DFT-r2SCAN predicts that interstitial F at the metastable form of the coincidence interface of C54 TiSi2(001) with N-terminated TiN(111) (interfacial area of 1.38 nm² per solute, 7:19 surface-cell matching, rotated 4.2°, strains of -3.1% and -3.6% applied to TiN, a the shortest and c the longest lattice axis) (remark: not checked against measurements; an idealized interface, with no sites tried inside the TiN; the clean interface may be only metastable) has an energy of the solute at its most stable segregation site minus that at an interstitial site in bulk TiSi2 of -3.04 eV.